First-principles data

We ran optB88-vdW//rev-vdW-DF2 on the dissociation of adsorbed CO into C and O adatoms on Mo(110) with 8.9 preadsorbed C atoms per nm² (periodic surface cell of 1.12 square nanometres) (remark: the same calculation in rev-vdW-DF2 missed its lab check on clean surfaces' barriers; the layer has a lower arrangement that the search missed; the surface itself rearranges; the layer rearranges into a higher form than its reference, and a lower one may exist; may include a further rebuilding of the surface) and found that its energy of the transition state less that on the clean surface, both relative to the gas is -0.42 eV.